| crystal | space group | system | method | remark | nearest-neighbour distance d<sub>NN</sub> of Ar (neighbour: Ti), charge +4 [Å] | nearest-neighbour distance d<sub>NN</sub> of Ar (neighbour: O), charge +2 [Å] | nearest-neighbour distance d<sub>NN</sub> of Ar (neighbour: O), charge 0 [Å] |
|---|---|---|---|---|---|---|---|
| tetragonal PTO | P4mm | argon interstitial | r2SCAN | the guest may have taken a host atom's site | 2.53 | 2.52 | 2.48 |